## NbW2ReS8 [Pmm2], +1.6% uniaxial strain along [001]
HSE06@PBE results
calculated energy gap: 1.09 eV

## CdHgS2 [P3m1], -2.4% biaxial strain in the (10-10) plane
Stillinger-Weber (force field) results
strain-induced change in total energy: 11.20 meV per atom
direction-averaged in-plane stress σip (positive for tension): -3.057 GPa

## Mo7CrN8 [Pmm2], +1.2% biaxial strain in the (001) plane
MACE-MPA-0 (machine-learned potential) results
strain-induced change in total energy: 6.671 meV per atom
direction-averaged in-plane stress σip (positive for tension): 8.981 GPa

## trigonal ordered CdSe0.5Te0.5 [P3m1, trigonal]
r²SCAN results
bulk modulus K: 45 GPa